Calculated properties

At the PET-OMat-S (machine-learned potential) level, Li3GaN2 (Ia-3, cubic) (biaxially strained by -1% in the (110) plane) shows a strain energy of 1.441 meV atom⁻¹ and an average in-plane normal stress (+ tensile, − compressive) of -2.498 GPa.

According to MACE-MPA-0+D3(BJ) (machine-learned potential), InScGe2O7 (C2, monoclinic) has a formation energy per atom of -2.30 eV atom⁻¹.